First-principles data

1. Fe₂ZnSi (space group P4/mmm): WC (remark: doubtful: it includes the strain energy of another functional's geometry) enthalpy of formation -0.23 eV per atom
2. Ge₂SiC (space group R3̄m), under 0.5 GPa pressure: r2SCAN+rVV10 D(E) averaged from about 0.2 eV below to about 0.2 eV above EF 0.190 states/eV per atom
3. CoTi2Te4 (space group C2/m): PBEsol V/N 21.2 Å3/atom
4. MgScRhPt (space group P4/nmm): HSE06 (remark: doubtful: it includes the strain energy of another functional's geometry) relative energy vs. F4̄3m ordering -8.698 meV per atom